Simulation summary

DFT-r2SCAN gives an O atom (bonded to 3 In and 1 Zn; 1.92 Å from the defect) at interstitial H (charge +1; as a hydroxyl; nearest metals Zn at 2.3 Å, In at 2.5 Å, In at 2.5 Å, In at 2.7 Å and In at 2.8 Å) in amorphous indium-zinc oxide (1:3 In:Zn) (remark: such values missed their lab check; a learned potential made the glass) a quadrupole coupling C_Q of ¹⁷O of 3.61 MHz and a field-gradient asymmetry η of 0.40.

rev-vdW-DF2 gives the band of the C-C stretch of CH3 bonded to C (mixed with the rock of CH3 bonded to C; the highest in wavenumber of 4 such; 2 modes per cell) at the reacting site after the step SiH3(NiPr2) → SiH3* + NiPr2* on pristine Ru(0001) (1.0 nm² cell) (remark: not checked against measurements; the product may have lower forms) an infrared intensity (per cell, field normal to the surface) of 2.2 km/mol.

r²SCAN on r²SCAN+rVV10 geometries gives a Cl atom (bonded to 2 Hf of the surface) of reacted AlCl3 (split into AlCl2 (on Hf and O) and Cl (on Hf)) on clean m-HfO2(001) (coverage 0.95 per nm²) (remark: the surface is metastable, as it has a lower form; other products may be lower) a Bader charge of Cl (ground state) of -0.69 e, a Bader charge of Cl (with the core hole, counting its charge) of 0.04 e and an adsorbate's gain of Bader electrons with the core hole (which overstates the charge transfer) of 0.23.

RPBE//r²SCAN+rVV10 gives the ligand transfer F* + AlCl2(CH3) → Cl* + AlFCl(CH3), which hands Cl to a top Al atom (originally bonded to 4 F and 2 O) on amorphous-state AlOF (1.39 nm² cell) (remark: not checked against measurements; one site of one small amorphous model; the starting site has a lower form) an energy of the most strongly bound state found (relative to the separated reactants) of -0.22 eV and a reaction energy (from the most strongly bound state found to the separated products) of 0.43 eV.

LAK on r²SCAN geometries gives a Zn atom (bonded to 3 O at 1.83 to 1.90 Å) in amorphous gallium-zinc oxide (2:1 Ga:Zn) (defect-free, quenched sample 6) (remark: such values missed their lab check; a learned potential made the glass) a quadrupole coupling C_Q of ⁶⁷Zn of 61.0 MHz.

r²SCAN with semicore states gives an O atom (bonded to 3 In and 1 Zn at 2.07 to 2.29 Å) in amorphous indium-zinc oxide (5:1 In:Zn) (defect-free, quenched sample 4) (remark: such values missed their lab check; a learned potential made the glass) a quadrupole coupling C_Q of ¹⁷O of 2.92 MHz.

DFT-r2SCAN predicts that a Ga atom (bonded to 4 O; 2.39 Å from the defect) at interstitial H (charge -1; as a hydroxyl; nearest metals Ga at 2.4 Å, Ga at 2.4 Å, Ga at 2.6 Å, Ga at 2.6 Å and Ga at 2.6 Å) in glassy Ga2O3 (remark: such values missed their lab check; a learned potential made the glass; metals trap two of the electrons; includes a lasting rearrangement of the glass) has a quadrupole coupling C_Q of ⁷¹Ga of -23.5 MHz and a field-gradient asymmetry η of 0.48.

r²SCAN on r²SCAN+rVV10 geometries gives a C atom (bonded to 3 H and N; one of 8 alike) of intact adsorbed Ta(NMe2)5 on clean C54-TiSi2(001) (coverage 0.64 per nm²) (remark: the thin slab distorts; the surface is metastable, as it has a lower form; at best metastable, as a reacted form is lower; the hole is probably overscreened in this small cell) a Bader charge of C (with the core hole, counting its charge) of -0.77 e and an adsorbate's gain of Bader electrons with the core hole (which overstates the charge transfer) of 0.39.

rev-vdW-DF2 gives solid Mg(C9H15BN)2 (C9H15BN has SMILES CC1=CB(N(C)C)C=C(C)[CH-]1) (molecular crystal, space group P21/c, 2 formula units per primitive cell) a mean Mg-B bond length of 2.455 Å, a mean Mg-C bond length of 2.391 Å, a shortest intermolecular N-H contact of 2.66 Å, a shortest intermolecular H-H contact of 2.21 Å and a shortest intermolecular C-H contact of 2.88 Å.

ωB97M-V/SMD//B3LYP-D4 with 12 explicit outer waters gives the [Bi(SO4)(OH)(H2O)6] species in an aqueous medium (square antiprismatic, singlet, ligand bound by 1 sulfuryl O; ligand, in any protonation state: sulfate) a total intrinsic atomic orbital charge on the outer waters of 0.00 e.

harmonic transition-state theory on RPBE//rev-vdW-DF2 gives the reaction Ir(C2H4)2(Cp)* → Ir(cyclo[CCHCHCHCH])(C2H4)2* + H* on Ir(211) precovered with 7.7 NH per nm² (1.82 nm² cell) (remark: any barrier to entering the layer is left out; may be too fast, as any rise to the separated fragments isn't counted) a log10 of the reaction probability per collision from the gas (300 °C, if the layer doesn't block it) of -30.8.

DFT-r2SCAN gives H at an interstitial site in amorphous In-Hf oxide (In:Hf = 5:1 at. ratio) (mean over samples, Fermi level at the conduction band minimum, against ½H2) (remark: a learned potential made the glass; not checked against measurements) a formation energy at the most stable site (charge +1) of -1.16 eV and a formation energy at the most stable site (charge -1, counting only the hydride at -1) of 1.02 eV.